According to SevenNet-0 (machine-learned potential), the (001) surface of SnF2 in P41212 (8.5 Å film) has a surface formation energy of 0.03 J m⁻².

According to r2SCAN+D3(BJ)-ATM, a 6H-zinc sulfide(10-10) slab in P6$_{3}$mc (slab thickness = 7.8 Å) (remark: doubtful: it includes the strain energy of another functional's geometry) has a surface formation energy of 0.98 J m⁻².

At the PBEsol level, the (10-10) surface of TiSiC2 in P63mc (11.2 Å film) shows a surface formation energy of 2.05 J m⁻².

At the PET-OMAD-S (machine-learned potential) level, a B1 silver chloride(1 1 0) slab (slab thickness = 9.6 Å) shows a surface formation energy of 0.40 J m⁻².

At the PET-MAD-S 1.6 (machine-learned potential) level, a CuBiSCl$_{2}$(1 0 0) slab in Cmcm (slab thickness = 6.0 Å) shows a surface formation energy of 0.42 J m⁻².

At the PBEsol level, an AgRhO$_{2}$(10-10) slab in P6$_{3}$/mmc (slab thickness = 13.2 Å) shows a surface formation energy of 1.15 J m⁻².

According to PET-MAD-S 1.6 (machine-learned potential), the (11-20) surface of PtSTe in P3m1 (9.6 Å film) has a surface formation energy of 1.01 J m⁻².

At the CHGNet 0.3.0 (machine-learned potential) level, a CoNiAl$_{2}$(1 1 0) slab in P4/mmm (slab thickness = 4.0 Å) shows a surface formation energy of 1.30 J m⁻².

According to r²SCAN, a rock-salt magnesium oxide(1 1 0) slab (slab thickness = 14.9 Å) has a surface formation energy of 2.48 J m⁻². Experiment gives MgO (Fm-3m) a mean surface energy of 0.957 J/m² (surface free energy, from surface enthalpy and entropy, powder heat capacity calorimetry).

At the PBEsol level, the (10-10) surface of ScNbC2 in R-3m (3.7 Å film) shows a surface formation energy of 2.92 J m⁻².

According to PW91, a beta-silicon nitride(0001) slab (slab thickness = 7.3 Å) (remark: doubtful: it includes the strain energy of another functional's geometry) has a surface formation energy of 2.74 J m⁻². Experimentally, Si3N4 (phase not stated) has a mean surface energy of 1.8 J/m² (clean powder surface).

According to PBE, a rhombohedral sodium niobate(11-20) slab in R3c (slab thickness = 8.1 Å) (remark: doubtful: it includes the strain energy of another functional's geometry) has a surface formation energy of 0.92 J m⁻².

At the PBE level, a TiNbO$_{4}$(1 0 0) slab in I-4m2 (slab thickness = 3.9 Å) shows a surface formation energy of 0.48 J m⁻².

According to PBEsol, the (10-10) surface of Ti2InN3 in P-3m1 (8.0 Å film) has a surface formation energy of 1.67 J m⁻².

At the PET-OMat-S (machine-learned potential) level, an YMnAl(1 0 0) slab in P4/nmm (slab thickness = 10.5 Å) shows a surface formation energy of 1.31 J m⁻².

At the EAM (force field) level, a WMo$_{6}$(11-20) slab in R-3 (slab thickness = 11.7 Å) shows a surface formation energy of 2.40 J m⁻².

At the PBE+D3(BJ) level, a Cs$_{2}$GeCS(11-20) slab in P-6m2 (slab thickness = 5.3 Å) (remark: doubtful: it includes the strain energy of another functional's geometry) shows a surface formation energy of -0.42 J m⁻².

At the MACE-MPA-0 (machine-learned potential) level, a FeRh$_{2}$Sb(1 0 0) slab in I4/mmm (slab thickness = 4.0 Å) shows a surface formation energy of 1.42 J m⁻².

According to PET-OMat-S (machine-learned potential), the (010) surface of HfTaCrN3 in Imm2 (6.5 Å film) has a surface formation energy of 1.28 J m⁻².

At the SevenNet-0 (machine-learned potential) level, an ordered Zr$_{0.5}$Ti$_{0.5}$O$_{2}$(1 0 0) slab in C2/m (slab thickness = 15.2 Å) shows a surface formation energy of 1.04 J m⁻².

According to r2SCAN+D3(BJ)-ATM, a rutile-type silica(0 0 1) slab (slab thickness = 6.7 Å) has a surface formation energy of 3.24 J m⁻². In experiments on SiO2 (amorphous), the mean surface energy is 0.27 J/m² (surface enthalpy).

At the PBE+D3(BJ) level, an ordered AlP$_{0.5}$Sb$_{0.5}$(11-20) slab in P3m1 (slab thickness = 8.2 Å) (remark: doubtful: it includes the strain energy of another functional's geometry) shows a surface formation energy of 0.67 J m⁻².

According to PBE, the (11-20) surface of MgZnO2 in R-3m (7.5 Å film) (remark: doubtful: it includes the strain energy of another functional's geometry) has a surface formation energy of 1.73 J m⁻².

According to PET-MAD-S 1.6 (machine-learned potential), a Hf$_{2}$CN(10-10) slab in P-3m1 (slab thickness = 8.2 Å) has a surface formation energy of 2.85 J m⁻².

At the PBEsol level, a MgSc$_{2}$GeO$_{6}$(0 1 0) slab in P2$_{1}$/c (slab thickness = 10.6 Å) shows a surface formation energy of 1.50 J m⁻².

According to BLYP, a CrSi2-type tantalum digermanide(0001) slab (slab thickness = 9.0 Å) (remark: doubtful: it includes the strain energy of another functional's geometry) has a surface formation energy of 1.00 J m⁻².

At the vdW-DF-cx level, an AlBN$_{2}$(11-20) slab in P3m1 (slab thickness = 4.3 Å) (remark: doubtful: it includes the strain energy of another functional's geometry) shows a surface formation energy of 1.99 J m⁻².

According to PBE, the (100) surface of rutile CrO2 in P42/mnm (11.1 Å film) has a surface formation energy of 0.90 J m⁻².

According to PW91, a Ga$_{2}$Cu(1 1 0) slab in Fm-3m (slab thickness = 10.2 Å) (remark: doubtful: it includes the strain energy of another functional's geometry) has a surface formation energy of 0.81 J m⁻².

At the RPBE level, an anticotunnite sodium sulfide(0 0 1) slab (slab thickness = 8.3 Å) (remark: doubtful: it includes the strain energy of another functional's geometry) shows a surface formation energy of 0.32 J m⁻².

According to PBE, a zinc tin nitride(11-20) slab in R3m (slab thickness = 10.2 Å) has a surface formation energy of 1.16 J m⁻².

According to PBE, a SrCd$_{2}$As$_{2}$(0001) slab in P-3m1 (slab thickness = 7.3 Å) has a surface formation energy of 0.40 J m⁻².